trigonal TiMo2C2(10-11) slab (P-3m1, no. 164) | DFT (r2SCAN) | electron work function 3.85 eV
monoclinic AlCP2N3 (P2_1/m, no. 11) | DFT (r2SCAN) | enthalpy of formation -0.60 eV/atom
BeAlCrO4 (Pnma) | r2SCAN+U | crystallographic density Dx 4.18 g/cm^3 | energy relative to competing phases -5 meV/atom
Lu5Sn3O (P63/mcm) | r2SCAN+rVV10 | elastic shear modulus 62 GPa | E 151 GPa
Ba2AgBiTi4O12 (Amm2) | r2SCANh | enthalpy of formation -2.88 eV/atom
Hf2(CN2)N2 (P-3m1) | hybrid DFT (HSE06) | calculated band gap 3.55 eV
NbSI2 (P1) | hybrid DFT (HSE06) | calculated min. direct gap 1.38 eV
TaIrAl (Cmcm), (100) surface | DFT (r2SCAN) | surface energy 2.29 J m⁻²
ZnAl2B6 (P6/mmm), (0001) surface | r2SCAN+rVV10 | surface energy 1.32 J m⁻²
cubic Sc4SnSb3 (Pm-3m, no. 221), spin-orbit: if heavy | Ziman's formula (on r2SCAN's electron-phonon coupling, with PBEsol's spin-orbit correction) | phonon-limited TCR at 300 K (r2SCAN, including any SOC correction) 0.367 % per K
monoclinic NaCaTiTaO6 (P2_1, no. 4) | hybrid DFT (HSE06) | calculated min. direct gap 4.34 eV | calculated band gap including spin-orbit coupling 4.27 eV
sapphire (Al2O3), temperature: 300, grain: 20 | hybrid DFT (HSE06) | lattice thermal conductivity (LTC) along the highest-LTC direction, HSE06-BTE, 300 K 38.60 W/m-K | mean phonon thermal conductivity κph at 300 K for isotopically pure material (Boltzmann transport, HSE06) 36.31 W/m-K | Γ_4ph/Γ_total of heat-carrying modes (300 K, BTE, HSE06) 3.0 % | mean free path above which phonons carry half of the heat at 300 K (Boltzmann transport, HSE06) 50.7 nm | aa component of the lattice thermal conductivity tensor at 300 K (phonon Boltzmann equation, DFT-HSE06) 35.09 W/m-K | κL along b at 300 K (BTE, HSE06) 35.09 W/m-K; vs experiment: thermal conductivity = 0.3 W/(cm K) (corundum, in the basal plane, 298 K)
Co2P (Fm-3m), (331) surface, no spin | DFT (r2SCAN) | surface energy 2.36 J m⁻²
CuO (C2/c) | r2SCAN+U | maximum local moment m_max 0.64 μB | magnetisation μ0M 0.00 T | lowest energy among non-FM spin configurations, referenced to FM -62 meV per magnetic atom; vs experiment: CuO (monoclinic, C2/c): ordered moment = 0.6 μB (for Cu)
monoclinic Hf2Ti3GeO12 (Pc, no. 7) | hybrid DFT (HSE06) | calculated band gap 4.81 eV
Pb2ZrTiO6 (I4mm), (110) surface | DFT (r2SCAN) | surface energy 0.90 J m⁻²
cubic Hg2Ni3TeO8 (P4_332, no. 212), temperature: 300, mass of: Hg, mass: 112.4 | Boltzmann equation in PET-OMat, on a structure that the potential relaxed and DFT didn't, with Hg's mass set to 112.4 | average phonon linewidth-to-frequency ratio at 300 K from the Boltzmann transport equation using a machine-learned potential with the mass of one element altered 3.95 % | wave-like tunneling fraction of κL at 300 K from the Boltzmann transport equation with a machine learning potential and one element's atomic mass altered 36.77 % | relative contribution of four-phonon processes to the scattering of heat-carrying modes at 300 K, from the Boltzmann transport equation with a machine-learned potential and one element's atomic mass modified 12.5 % | mean free path above which phonons carry half of the heat at 300 K (Boltzmann transport equation, machine-learned potential, altered mass for one element) 14.3 nm
orthorhombic ZrNH (Pnma, no. 62) | HSE06 with spin-orbit coupling where it matters, at 300 K | hole density-of-states effective mass (HSE06) 0.41 m_0
monoclinic LiNi6O7 (C2/m, no. 12) | DFT (r2SCAN) | enthalpy of formation -1.25 eV/atom
Pt2SnSiSe2 (R3), temperature: 900, bands: hse06, doping: 19 | Boltzmann transport with scattering in proportion to the density of states (r2SCAN's bands fitted to HSE06's, with spin-orbit coupling) | n-type Seebeck coefficient S (10¹⁹ cm⁻³, 900 K, DOS-proportional scattering) -508 μV/K | Seebeck coefficient at 900 K and a hole concentration of 10¹⁹ cm⁻³ (scattering rate proportional to the DOS) 405 μV/K
tetragonal CuPt2O4 (I4_1/a, no. 88) | r2SCAN+U, with independent particles | thin-film extinction coefficient (k) at λ = 193 nm 1.19 | thin-film refractive index (n) at λ = 193 nm 1.67
ThB12 (Fm-3m), (211) surface | DFT (r2SCAN) | surface energy 2.74 J m⁻²
cubic Sc3MgC(111) slab (Pm-3m, no. 221) | DFT-LDA | electron work function 4.01 eV
tetragonal Na4TeI2 (I4/mmm, no. 139) | r2SCAN+rVV10 | bulk modulus B0 15 GPa